First-principles data

* Au₂Bi₃(0001) surface (space group P6₃/mmc), slab: large: r2SCAN adsorption energy of OOH calculated with the r²SCAN functional 3.763 eV